Simulation summary

rupture of the silicon–oxygen bond of the low-k organosilicate model compound Si(CH<sub>3</sub>)(OH)<sub>2</sub>-OSi(OH)<sub>3</sub> by the F⁻ anion in an aqueous medium, microsolvated by 3 extra waters, 1 mol/L etchant, associative route by LC-ωPBE-D3(BJ)/SMD//B3LYP-D4 (remark: this method missed its lab check) => activation free energy at 25 °C (largest rise from the reactants or any earlier minimum) 70.6 kJ mol⁻¹, decadic logarithm of the Eyring–Polanyi rate per bond in s⁻¹ at 25 °C with etchant at 1 mol dm⁻³ 0.4
combined attack by HF(aq) and H<sub>3</sub>O⁺(aq) on the SiON model cluster Si(NH<sub>2</sub>)<sub>2</sub>(OH)-OSiH<sub>3</sub> with rupture of the Si–O bond, associative route in 1 M pre-associated etchant with 3 extra explicit solvent waters, an alternative to the lowest-lying route located by PBE0-D3(BJ)/SMD//B3LYP-D4 (remark: this method missed its lab check; rough, as a constrained structure stands in for a saddle) => activation free energy at 25 °C (largest rise from the reactants or any earlier minimum) 46.0 kJ mol⁻¹